Calculations on a wurtzite-phase ZnO (0001) layer between two grounded N-terminated HfN (111) contacts (t_FE = 8 cation layers, HfN (rock salt) strained to the FE, abrupt interfaces, single domain) with LDA on r²SCAN+rVV10 geometries (remark: not checked against measurements; an electrode reconstructed; sensitive to the k-mesh; carriers spilled into the film in r2SCAN+rVV10, so barriers and fields reflect a pinned band edge, not the interface) yield an electric field across the film thickness (negative when opposing the polarisation) of 4.6 MV/cm.
With PBEsol on r²SCAN+rVV10 geometries, we obtain for ferroelectric orthorhombic (Pca2_1) Hf₀.₅Zr₀.₅O₂(001) sandwiched between TiC(110) electrodes under short-circuit conditions (8 cation planes thick, ordered alloy, rock-salt TiC strained to fit the film, single domain, polarization counted from cubic fluorite) (remark: not checked against measurements; an electrode reconstructed; an interface reacted) an electric field across the film thickness (negative when opposing the polarisation) of -2.8 MV/cm.